DFT results

Crystal	Space group	Case	Theory	Result
GeSb2Te4	-	nanosheet, +1% biaxial strain in its plane	GGA-PBEsol	energy relative to the unstrained cell 1.578 meV/atom; mean in-plane stress, positive in tension 1.142 N/m
CdHg2Zn2Te5	Imm2, orthorhombic	+1.5% uniaxial strain along [100]	GGA-PBEsol	volume 31.9 Å³/atom
Sc2InAlO6	R3, rhombohedral	-2% biaxial strain in the (0001) plane	MACE-MPA-0 (machine-learned potential)	volume 11.1 Å³/atom
B2NP	P3m1, trigonal	-	GGA-PBEsol	lowest optical phonon at the zone centre (negative if imaginary) 266.4 cm⁻¹